First-principles data

HSE06 + spin-orbit coupling predicts that n-type conduction in potassium tetraperoxoniobate(V) (I-42m) has a thermoelectric power at 300 K and a carrier density of 1e+18 cm⁻³ of -613 μV/K, a thermoelectric power at 300 K and a carrier density of 1e+19 cm⁻³ of -415 μV/K, a thermoelectric power at 300 K and a carrier density of 1e+20 cm⁻³ of -224 μV/K and a thermoelectric power at 300 K and a carrier density of 1e+21 cm⁻³ of -74 μV/K.
r2SCAN meta-GGA predicts that Sc2TiO5 (Cmc21) (remark: without LO-TO splitting) has a top zone-centre optical mode of 745 cm^-1.
r2SCAN+U predicts that Y2AlVO6 (P21/c) has a r.m.s. amplitude of vibration of yttrium parallel to the a axis at 298 K of 0.066 Å, a r.m.s. amplitude of vibration of yttrium parallel to the b axis at 298 K of 0.061 Å, a √⟨u_c²⟩ of Y at 298 K of 0.064 Å, a r.m.s. amplitude of vibration of aluminum parallel to the a axis at 298 K of 0.060 Å, a r.m.s. amplitude of vibration of aluminum parallel to the b axis at 298 K of 0.058 Å and a √⟨u_c²⟩ of Al at 298 K of 0.056 Å.
r2SCAN + spin-orbit coupling gives n-type conduction in AgMg2GaTe4 (I-42m) a thermoelectric power at 300 K and a carrier density of 1e+18 cm⁻³ of -401 μV/K, a thermoelectric power at 300 K and a carrier density of 1e+19 cm⁻³ of -221 μV/K, a thermoelectric power at 300 K and a carrier density of 1e+20 cm⁻³ of -84 μV/K and a thermoelectric power at 300 K and a carrier density of 1e+21 cm⁻³ of -34 μV/K.
r2SCAN+U predicts that perovskite sodium uranate(V) (at 300 K) has a κL along a of 3.7 W m-1 K-1, a lattice thermal conductivity along the b axis of 3.9 W m-1 K-1 and a lattice thermal conductivity along [001] of 3.8 W m-1 K-1.
r2SCAN+U predicts that Cr3(PO4)2 (P21/c) has an average on-site IFC (Cr) of 197 N/m, an average on-site IFC (P) of 989 N/m and an average on-site IFC (O) of 341 N/m.
r2SCAN+U gives Ni2ZrSnO6 (R3) (at 600 K) a wavenumber below which vibrational modes carry 50% of the heat current of 69 cm^-1 and a wavenumber below which vibrational modes carry 90% of the heat current of 183 cm^-1.
r2SCAN meta-GGA predicts that SrCdOS (P63mc) (at 300 K) has a κL along a of 5.0 W m-1 K-1, a lattice thermal conductivity along the b axis of 5.0 W m-1 K-1 and a lattice thermal conductivity along [001] of 4.1 W m-1 K-1.